DFT results

| Crystal | System | Theory | Remark | Result |
|---|---|---|---|---|
| Si-terminated PtSi(011) surface with one Si atom at 1.9 Å depth replaced by Ge | axis convention b < a < c | rev-vdW-DF2 | this method missed its lab check on pure metals | energy to replace one silicon atom with germanium using the elemental solids as reservoirs 0.50 eV; segregation energy ΔE<sub>seg</sub> referenced to a like site 5.1 Å beneath the surface (negative values favour this site) 0.02 eV |
| single Ag dopant replacing a host atom 3.8 Å under the Ir(100) surface | - | RPBE on rescaled rev-vdW-DF2 geometries | the same calculation in rev-vdW-DF2 missed its lab check on pure metals; the real surface reconstructs, unlike this one | energy to replace one iridium atom with silver using the elemental solids as reservoirs 1.46 eV |
| substitutional Ti at the Co site 0.7 Å below the Si-terminated CoSi<sub>2</sub>(111) surface | - | BEEF-vdW on rescaled rev-vdW-DF2 geometries | the same calculation in rev-vdW-DF2 missed its lab check on pure metals; the thin clean slab is slightly more stable with its upper planes slid | Ti-on-Co substitutional formation energy E<sub>form</sub> with chemical potentials from the elemental solids (Co ferromagnetic) 0.81 eV |
| O in place of one Si atom in the top plane of the Si-terminated NiSi2(111) surface | O relaxes off the site | BEEF-vdW on rescaled rev-vdW-DF2 geometries | the same calculation in rev-vdW-DF2 missed its lab check on pure metals | reaction energy for substituting O for Si, consuming H<sub>2</sub>O(g) and releasing H<sub>2</sub>(g) and Si(s) 1.07 eV; segregation energy ΔE<sub>seg</sub> referenced to a like site 4.6 Å beneath the surface (negative values favour this site) -0.54 eV |